Simulation summary

Calculations on Ba2GeAs2 (P21/c) with r2SCAN+rVV10 yield an E_form of -1.1 eV atom⁻¹.

With DFT (r2SCAN), we obtain for Ti3ScN (Pmn21, #31) a degree of elongation of the equilibrium particle shape of 1.05, a flatness of the equilibrium crystal shape of 1.184, a percentage area of the main crystallographic form in the equilibrium habit of 37 %, an average surface energy of the equilibrium crystal shape of 1.92 J/m2, a formation energy of a 5 nm nanoparticle of -0.553 eV atom⁻¹ and an equilibrium morphology sphericity of 0.95.

Calculations on the (11-1) surface of La3B2N3 (P2/m) with DFT (r2SCAN) yield a work function of 1.7 eV.

With DFT (r2SCAN), we obtain for Co4MgScB4 (P4/mmm, #123) a ρ of 5.86 g/cc, a decomposition energy (negative if stable) of 21 meV atom⁻¹, an atomisation energy per atom of 5.32 eV atom⁻¹ and a density of states at the Fermi energy of 0.45 per eV per atom.

With DFT (r2SCAN), we obtain for the (110) surface of La16IrSi11 (P-4) a work function of 3.0 eV.

Calculations on an InNi2Sc2(111) slab (P4/mbm, #127) (NSP calculation) with DFT (r2SCAN) yield a work function of 3.7 eV.

Calculations on Ta5Ge (Cmmm) with DFT (r2SCAN) yield a degree of elongation of the equilibrium particle shape of 1.09, a flatness of the equilibrium crystal shape of 1.05, an average surface energy of the equilibrium crystal shape of 2.349 J/m2, a formation energy of a 5 nm nanoparticle of 0.209 eV atom⁻¹ and an equilibrium morphology sphericity of 0.94.

Calculations on Al2Ba4NaB8O18Br3 (P42nm, #102) with DD-r2SCANH with spin-orbit coupling yield a minimum direct energy gap less the fundamental gap with the dielectric-dependent hybrid DD-r²SCANH of 0.00 eV.

With DFT (r2SCAN), we obtain for Fe4NbTi5 (P4/mmm, #123) a ρ of 6.75 g/cc, a decomposition energy (negative if stable) of 22 meV atom⁻¹, an atomisation energy per atom of 5.01 eV atom⁻¹ and a density of states at the Fermi energy of 0.35 per eV per atom.

Calculations on In6Ni5Nd7Ge3 (P-6, #174) with DFT (r2SCAN) yield a ρ of 7.90 g/cc, a decomposition energy (negative if stable) of -13 meV atom⁻¹ and a density of states at the Fermi energy of 0.55 per eV per atom.

Calculations on a Cu2Sc5(311) slab (C2/c, #15) with DFT (r2SCAN) yield a surface energy σ of 1.4 J/m2.

Calculations on HfMg2S4 (Pnma, #62) with hybrid DFT (HSE06) yield a calculated E_gap of 3.4 eV.

Calculations on Sn4BePb11Te16 (P1, #1) with HSEsol yield a cell volume per atom of 33 A^3/atom.

With DFT (r2SCAN), we obtain for Ga2NiCe (Cmmm, #65) (remark: the magnetic order is undecided) a total magnetic moment per atom of 0.0 μB/atom.

Calculations on Hf4CaSr23O32 (Cmmm, #65) with r2SCAN0 yield a total magnetic moment per atom of 0.0 μB/atom.

Calculations on GaAg2BSe4 (I-4, #82) with r2SCAN+rVV10 yield a ρ of 5.88 g/cc, a decomposition energy (negative if stable) of 24 meV atom⁻¹ and an atomisation energy per atom of 3.63 eV atom⁻¹.